compound; symmetry; system; functional; remark; result
clinopyroxene magnesium metagermanate; -; Ge-site vacancy; r²SCAN with HSE06 band edges; further charges may be stable; "transition level (−1/−3) above Ev 3.16 eV; transition level (−1/−3) below Ec 1.43 eV; transition level (−3/−4) above Ev 3.78 eV; transition level (−3/−4) below Ec 0.81 eV"
CuAu-type copper indium disulfide; -; native Cu interstitial; r²SCAN with HSE06 band edges; -; "donor level (+1/0) above Ev 1.11 eV; donor level (+1/0) below Ec 0.01 eV"
monoclinic BiBa₂SbO₆; -; N on the O site, site 8j at 0.03 0.27 0.3; r²SCAN with HSE06 band edges; -; "acceptor level (0/−1) above Ev 0.69 eV; acceptor level (0/−1) below Ec 2.12 eV"
AlGaN₂; No. 156; Cr on the Ga site; HSE06; -; "donor level (+1/0) above Ev 2.32 eV; donor level (+1/0) below Ec 1.89 eV; acceptor level (0/−1) above Ev 3.45 eV; acceptor level (0/−1) below Ec 0.76 eV"
GaZn₂AgSe₄; No. 121; Zn on the Ag site; r²SCAN with HSE06 band edges; -; "donor level (+1/0) above Ev 1.82 eV; donor level (+1/0) below Ec 0.02 eV"
monoclinic hafnium(IV) oxide; No. 14; defect pair of Ba on the Hf site and W on the Hf site; HSE06; some electrons of Ba_Hf–W_Hf(-3) may be the host's own; "triple acceptor level (−2/−3) above Ev 5.51 eV; triple acceptor level (−2/−3) below Ec 0.18 eV"
LiBeN; P21/c; Li on Be's site; r²SCAN with HSE06 band edges; -; "acceptor level (0/−1) above Ev 1.26 eV; acceptor level (0/−1) below Ec 2.64 eV"
CaF2; Fm-3m; vacancy of Ca next to interstitial F; PBE0; v_Ca–F_i(-3) may not be converged; triple acceptor level (−2/−3) above Ev 3.56 eV
RbSn2(PO4)3; R-3; interstitial Sn; HSE06; further charges may be stable; "transition level (+4/+2) above Ev 0.93 eV; transition level (+4/+2) below Ec 4.78 eV; transition level (+2/0) above Ev 3.65 eV; transition level (+2/0) below Ec 2.05 eV"
C; Fd-3m; Ga on C's site; DD-RSH-CAM; -; "donor level (+1/0) above Ev 0.31 eV; donor level (+1/0) below Ec 5.26 eV; acceptor level (0/−1) above Ev 1.26 eV; acceptor level (0/−1) below Ec 4.31 eV"
α-phosphorus(V) nitride; No. 15; S on the N site, site 4a at 0 0 0; r²SCAN with HSE06 band edges; -; "transition level (+1/−1) above Ev 2.97 eV; transition level (+1/−1) below Ec 2.09 eV; transition level (−1/−3) above Ev 3.31 eV; transition level (−1/−3) below Ec 1.75 eV"
magnesium metaphosphate; No. 15; Mg-site vacancy, site 4c at 0.25 0.25 0; HSE06; -; "double acceptor level (−1/−2) above Ev 1.88 eV; double acceptor level (−1/−2) below Ec 5.86 eV"